DFT results

With PBEsol on HSE06 geometries, we obtain for interstitial Ti in diamond cubic Si (Fd-3m) (charge 0, spin 1, about C3v symmetry, nucleus: Ti with 10 Si at 2.43 to 2.78 Å, part of the defect and with the most spin) (remark: transition-metal guests' couplings missed their lab check; the ground state is unsure; the orbital term is left out, and may be large) an A_dip(⁴⁷Ti) (A∥ = A_iso + 2A_dip) of 1.75 MHz.